Calculated properties

Calculations on a substitutional C impurity at the O site complexed with a substitutional Mg impurity at the Hf site (CO–MgHf) in monoclinic HfO2 (charge -1, spin 1/2, on the O site with 3 Hf at a mean 2.08 Å, about C1 symmetry, nucleus: O with 4 Hf at 2.15 to 2.22 Å, 2.65 Å from the atom with the most spin) with PBEsol on HSE06 geometries (remark: this charge is never the stable one) yield a ¹⁷O A_iso of -13.7 MHz, a ¹⁷O anisotropic HFCC A_aniso (A∥ = A_iso + 2A_aniso) of -5.44 MHz and a ∫(ρ↑ − ρ↓) dV over the atom's Voronoi cell of 0.036 electrons. With HSE06 hybrid DFT, we obtain for a substitutional Ge impurity at the Si site complexed with Cu in an interstitial position (Ge(Si)–Cu(i)) in quartz (SiO2) (P3221) (charge 0, spin 1/2, about C1 symmetry, nucleus: O with 1 Si at 1.60 Å and 1 Ge at 1.76 Å, 3.75 Å from the atom with the most spin) (remark: this charge is never the stable one) a ¹⁷O A_iso of -19.0 MHz, a ¹⁷O anisotropic HFCC A_aniso (A∥ = A_iso + 2A_aniso) of -3.67 MHz, a nuclear quadrupole coupling constant of ¹⁷O of -6.34 MHz, a quadrupole asymmetry parameter of 0.38, a ∫(ρ↑ − ρ↓) dV over the atom's Voronoi cell of 0.020 electrons and a site-projected net spin of s character (PAW sphere) of 0.002 electrons. With HSE06 hybrid DFT, we obtain for a substitutional Ag impurity at the Zr site (AgZr) in m-ZrO2 (charge +2, spin 1/2, about C1 symmetry, nucleus: O with 3 Zr at 2.07 to 2.13 Å, 2.67 Å from the atom with the most spin) (remark: a lower, rearranged state exists) a ¹⁷O A_iso of -8.82 MHz, a ¹⁷O anisotropic HFCC A_aniso (A∥ = A_iso + 2A_aniso) of -11.1 MHz, a ∫(ρ↑ − ρ↓) dV over the atom's Voronoi cell of 0.064 electrons, a site-projected net spin of s character (PAW sphere) of 0.002 electrons and a p-orbital spin population in the atom's PAW sphere of 0.057 electrons. With HSE06 hybrid DFT, we obtain for a substitutional Ca impurity at the Al site complexed with Cu in an interstitial position (Ca(Al)–Cu(i)) in α-Al2O3 (R-3c) (charge +1, spin 1/2, about C1 symmetry, nucleus: O with 1 Cu at 1.91 Å and 4 Al at 1.91 to 2.10 Å, 1.91 Å from the atom with the most spin) a ¹⁷O A_iso of -37.0 MHz, a ¹⁷O anisotropic HFCC A_aniso (A∥ = A_iso + 2A_aniso) of -14.9 MHz, a nuclear quadrupole coupling constant of ¹⁷O of 2.48 MHz, a quadrupole asymmetry parameter of 0.69, a ∫(ρ↑ − ρ↓) dV over the atom's Voronoi cell of 0.077 electrons and a site-projected net spin of s character (PAW sphere) of 0.005 electrons. With DD-PBE0 on HSE06 geometries, we obtain for a substitutional Al impurity at the Hf site complexed with a substitutional W impurity at the Hf site (AlHf–WHf) in ordered Hf0.5Zr0.5O2 (Pc) (polar orthorhombic phase, Hf and Zr in alternate (001) planes, charge -2, spin 3/2, about C1 symmetry, nucleus: O with 1 Al at 1.87 Å and 2 Zr at 2.01 to 2.15 Å, 3.06 Å from the atom with the most spin) a ¹⁷O A_iso of -4.85 MHz, a ¹⁷O anisotropic HFCC A_aniso (A∥ = A_iso + 2A_aniso) of -1.32 MHz, a nuclear quadrupole coupling constant of ¹⁷O of -1.22 MHz and a ∫(ρ↑ − ρ↓) dV over the atom's Voronoi cell of 0.037 electrons. Calculations on a substitutional As impurity at the Ge site complexed with a substitutional N impurity at the O site (AsGe–NO) in argutite (GeO2) (charge +1, spin 1/2, about Cs symmetry, nucleus: O with 3 Ge at 1.87 to 1.91 Å, 2.69 Å from the atom with the most spin, mean of 2 alike) with HSE06 hybrid DFT yield a ¹⁷O A_iso of -5.28 MHz, a ¹⁷O anisotropic HFCC A_aniso (A∥ = A_iso + 2A_aniso) of -3.46 MHz, a nuclear quadrupole coupling constant of ¹⁷O of 7.92 MHz, a quadrupole asymmetry parameter of 0.11, a ∫(ρ↑ − ρ↓) dV over the atom's Voronoi cell of 0.018 electrons and a site-projected net spin of s character (PAW sphere) of 0.001 electrons. Calculations on a substitutional Co impurity at the Hf site (CoHf) in zircon-type HfSiO4 (charge +1, spin 3, about C1 symmetry, nucleus: O with 1 Si at 1.64 Å, 1 Co at 1.93 Å and 1 Hf at 2.28 Å, 1.93 Å from the atom with the most spin) with PBEsol on HSE06 geometries (remark: a lower, rearranged state exists; the ground state is unsure) yield a ¹⁷O A_iso of -16.4 MHz, a ¹⁷O anisotropic HFCC A_aniso (A∥ = A_iso + 2A_aniso) of -1.41 MHz, a nuclear quadrupole coupling constant of ¹⁷O of -3.62 MHz and a ∫(ρ↑ − ρ↓) dV over the atom's Voronoi cell of 0.213 electrons. Calculations on a substitutional Be impurity at the Ga site complexed with a substitutional Fe impurity at the Ga site (BeGa–FeGa) in β-Ga2O3 (C2/m) (charge -1, spin 5/2, on the Ga site with 4 O at a mean 1.84 Å and the Ga site with 6 O at a mean 2.00 Å, about C1 symmetry, nucleus: O with 1 Be at 1.69 Å, 1 Fe at 1.91 Å and 1 Ga at 1.93 Å, 1.91 Å from the atom with the most spin) with r2SCAN on HSE06 geometries (remark: in a test radical the isotropic part was over 25% off the all-electron value) yield a ¹⁷O A_iso of -15.3 MHz and a ¹⁷O anisotropic HFCC A_aniso (A∥ = A_iso + 2A_aniso) of -2.48 MHz. With DD-PBE0 on HSE06 geometries, we obtain for Si on La's site next to interstitial O in hexagonal La2O3 (P-3m1) (charge +2, spin 1/2, about Cs symmetry, nucleus: O with 1 O at 1.32 Å and 5 La at 2.58 to 3.20 Å, 1.32 Å from the atom with the most spin) a ¹⁷O A_iso of -30.4 MHz, a ¹⁷O anisotropic HFCC A_aniso (A∥ = A_iso + 2A_aniso) of -63.9 MHz, a nuclear quadrupole coupling constant of ¹⁷O of -14.1 MHz and a ∫(ρ↑ − ρ↓) dV over the atom's Voronoi cell of 0.353 electrons. Calculations on a substitutional F impurity at the O site complexed with a substitutional F impurity at the O site (FO–FO) in rutile TiO2 (charge 0, spin 1, about C2 symmetry, nucleus: O with 3 Ti at 1.86 to 2.03 Å, 2.03 Å from the atom with the most spin, mean of 2 alike) with r2SCAN on HSE06 geometries (remark: in a test radical the isotropic part was over 25% off the all-electron value) yield a ¹⁷O A_iso of 1.67 MHz and a ¹⁷O anisotropic HFCC A_aniso (A∥ = A_iso + 2A_aniso) of -0.90 MHz.